Calculated properties

- amorphous InGaZnO$_4$ quenched at 270 K/ps, O atom (bonded to 1 In, 1 Ga and 1 Zn at 1.86 to 2.08 Å), defect-free quenched configuration #7: r2SCAN meta-GGA (remark: such values missed their lab check; a learned potential made the glass) ¹⁷O quadrupolar coupling constant C_Q 5.17 MHz, quadrupolar asymmetry parameter η$_Q$ 0.44